Simulation summary

Task: estimate the GGA-PBEsol result for tetragonal Ag2SrSi2 (I4/mmm, tetragonal).
Answer: elastic constant C33 149.0 GPa, elastic constant C44 55.77 GPa, Poisson's ratio (Hill average) 0.263, longitudinal speed of sound in a polycrystal 4.911 km/s, transverse speed of sound in a polycrystal 2.787 km/s and elastic Debye temperature 342.4 K

Task: estimate the GGA-PBEsol result for ScGaN2 (P3m1).
Answer: elastic constant C33 196.0 GPa, elastic constant C44 53.10 GPa, Poisson's ratio (Hill average) 0.336, longitudinal speed of sound in a polycrystal 7.109 km/s, transverse speed of sound in a polycrystal 3.535 km/s and elastic Debye temperature 505.1 K